Calculated properties

According to r2SCAN+rVV10, RbTl2AsBr6 (R-3, no. 148) has an effective hole mass parallel to the ab plane of 5.1 mₑ and a c-axis hole mass m_h,c of 2.4 mₑ.